formula  symmetry  functional  result
monoclinic TiAs2O7  P21/c  r2SCAN  mean on site force constant (Ti) 345 N/m; mean on site force constant (As) 766 N/m; mean on site force constant (O) 284 N/m
RbNb2PS10  Pc  r2SCAN  mean on site force constant (Rb) 14 N/m; mean on site force constant (Nb) 375 N/m; mean on site force constant (P) 387 N/m; mean on site force constant (S) 173 N/m
orthorhombic Al2La2GeS8  Cmc21  r2SCAN  mean on site force constant (La) 93 N/m; mean on site force constant (Al) 223 N/m; mean on site force constant (Ge) 251 N/m; mean on site force constant (S) 136 N/m
tetragonal GaCd2CuTe4  I-42m  r2SCAN+rVV10  mean on site force constant (Cu) 59 N/m; mean on site force constant (Cd) 83 N/m; mean on site force constant (Ga) 117 N/m; mean on site force constant (Te) 118 N/m
orthorhombic ZnCaOS  Cmc21  r2SCAN  mean on site force constant (Ca) 112 N/m; mean on site force constant (Zn) 147 N/m; mean on site force constant (O) 177 N/m; mean on site force constant (S) 112 N/m
monoclinic TiS3  P21/m  r2SCAN+rVV10  mean on site force constant (Ti) 216 N/m; mean on site force constant (S) 158 N/m
triclinic Ca(H2PO4)2·H2O  P-1  r2SCAN+rVV10  mean on site force constant (Ca) 132 N/m; mean on site force constant (H) 229 N/m; mean on site force constant (P) 1066 N/m; mean on site force constant (O) 433 N/m
ScGa2AlO6  C2/c  r2SCAN  mean on site force constant (Sc) 288 N/m; mean on site force constant (Ga) 363 N/m; mean on site force constant (Al) 274 N/m; mean on site force constant (O) 255 N/m
rhombohedral SrGe2P2  R-3m  r2SCAN+rVV10  mean on site force constant (Sr) 90 N/m; mean on site force constant (Ge) 86 N/m; mean on site force constant (P) 119 N/m
orthorhombic CaLaO4B  Pnma  r2SCAN  mean on site force constant (Ca) 122 N/m; mean on site force constant (La) 233 N/m; mean on site force constant (B) 577 N/m; mean on site force constant (O) 245 N/m
monoclinic AuBrF6  P21  r2SCAN+rVV10  mean on site force constant (Au) 554 N/m; mean on site force constant (Br) 357 N/m; mean on site force constant (F) 144 N/m
monoclinic PrSO4Cl  P21/c  r2SCAN  mean on site force constant (Pr) 169 N/m; mean on site force constant (S) 1239 N/m; mean on site force constant (Cl) 74 N/m; mean on site force constant (O) 364 N/m
γ′-Fe4N  Pm-3m  r2SCAN  mean on site force constant (Fe) 169 N/m; mean on site force constant (N) 326 N/m
monoclinic C3H5Cl3MnN2  C2/c  r2SCAN+rVV10  mean on site force constant (Mn) 86 N/m; mean on site force constant (C) 840 N/m; mean on site force constant (N) 892 N/m; mean on site force constant (H) 229 N/m; mean on site force constant (Cl) 60 N/m
orthorhombic InZnON  Pca21  r2SCAN  mean on site force constant (Zn) 152 N/m; mean on site force constant (In) 252 N/m; mean on site force constant (O) 169 N/m; mean on site force constant (N) 245 N/m
rhombohedral U3MnK2O11  R-3c  r2SCAN+U  mean on site force constant (K) 43 N/m; mean on site force constant (Mn) 104 N/m; mean on site force constant (U) 616 N/m; mean on site force constant (O) 166 N/m